Computed values

- rhombohedral SrIrInSn (R3m, rhombohedral), 193Ir Mössbauer spectroscopy: r2SCAN meta-GGA Ir Mössbauer shift δ (w.r.t. Ir metal) -0.07 mm/s
- Zr3MnCo7Ir (R3m), 193Ir Mössbauer spectrum: r2SCAN meta-GGA Ir Mössbauer shift δ (w.r.t. Ir metal) 1.59 mm/s